## beta-silicon nitride, (0001) face, 7.3 Å thick film
DFT-LDA results
CBM depth below vacuum: 4.2 eV
experimental value: Si3N4 (amorphous): electron affinity 2 eV

## Bi3SbSe3Te3, neutral Te vacancy (next to 3 Bi) in a sheet, 20-atom cell
revPBE results
remark: doubtful
CBM depth below vacuum: 4.5 eV

## monoclinic MgZn3O4 (Cm, no. 8), (010) face, 6.6 Å thick film
DFT (PBE) results
CBM depth below vacuum: 4.1 eV

## orthorhombic arsenic, two-dimensional structure, 3 ML
r2SCAN+rVV10 results
CBM depth below vacuum: 4.2 eV

## tetragonal K2RbCl3 (I4/mmm, no. 139), (110) face, 6.3 Å thick film
HSE06@PBE results
CBM depth below vacuum: 1.0 eV

## bismuth telluride (Bi2Te3), two-dimensional structure
DFT (r2SCAN) results
CBM depth below vacuum: 4.4 eV

## titanium dioxide (TiO2), thin film exposing the (001) face, ≈14-Å-thick layer
DFT (PBEsol) results
CBM depth below vacuum: 4.0 eV

## trigonal In2AlAs3 (P3m1, no. 156), (11-20) face, 6.3 Å thick film
HSE06@PBE results
CBM depth below vacuum: 4.5 eV

## monoclinic Ga2Al3Sb5 (C2, no. 5), (100) face, 19.4 Å thick film
HSE06@PBE results
CBM depth below vacuum: 3.9 eV

## trigonal MgZn3S2Se2 (P3m1, no. 156), (11-20) face, 8.0 Å thick film
PW91 results
CBM depth below vacuum: 3.7 eV

## Sn2S3Se (Cm), sheet, 2 layers
DFT-LDA results
remark: doubtful
CBM depth below vacuum: 5.6 eV

## c-boron nitride, (110) face, 5.1 Å thick film
DFT (PBE) results
CBM depth below vacuum: 4.0 eV
experimental value: BN (cubic, F-43m): electron affinity -0.3 eV